Calculated properties

Task: estimate the r2SCAN meta-GGA result for an In atom (bonded to 6 O; 3.66 Å from the defect) at interstitial H (charge -1; as H on metal; nearest metals Zn at 1.7 Å, In at 1.9 Å, Zn at 2.6 Å, Ga at 2.8 Å and Ga at 3.0 Å) in amorphous InGaZnO4 (cooled at 270 K/ps) (remark: such values missed their lab check, which had only other elements; a learned potential made the glass; usually not the lowest form at this charge).
Answer: ¹¹⁵In nuclear quadrupole coupling constant (C_Q) 168 MHz and electric-field-gradient (EFG) asymmetry η 0.22